ZnIn$_{2}$S$_{2}$Se$_{2}$ (P1, No. 1), under an applied pressure of 8 GPa by r²SCAN+SOC → atomic volume 22.2 Å3/atom
HfRuRhGa (F-43m) by DFT-r2SCAN → atomic volume 15.1 Å3/atom
MgZn$_{2}$O$_{3}$ (I$\bar{4}$m2, No. 119), under an applied pressure of 4 GPa by TM → atomic volume 11.6 Å3/atom
GeTeH$_{2}$ (Cm, No. 8) by vdW-DF3-opt2 → atomic volume 24.6 Å3/atom
CsKMg$_{2}$As$_{2}$ (P4mm, No. 99) by PET-OMat-S+D3(BJ) (machine-learned potential) → atomic volume 28.4 Å3/atom
La3MgN (P4/mmm) by DFT (LDA) → atomic volume 26.0 Å3/atom
CuSn$_{3}$O$_{4}$ (Pmm2, No. 25) by r²SCAN+rVV10 → atomic volume 16.8 Å3/atom
InAl$_{3}$P$_{2}$Sb$_{2}$ (R3m, No. 160) by r²SCAN+D4+SOC → atomic volume 25.8 Å3/atom
Cd$_{2}$SnGeP$_{4}$ (I$\bar{4}$, No. 82), (100) biaxial strain, ε = +2.4% by MACE-MPA-0+D3(BJ) (machine-learned potential) → atomic volume 24.3 Å3/atom
AlBP$_{2}$ (P3m1, No. 156) by optB88-vdW → atomic volume 16.1 Å3/atom
CaTi2Ir2 (I4/mmm), at 5 GPa by r²SCAN+SOC → atomic volume 18.7 Å3/atom
D019 Mn$_{3}$Ge, -0.75% [0001] uniaxial strain by MACE-MPA-0 (machine-learned potential) → atomic volume 11.8 Å3/atom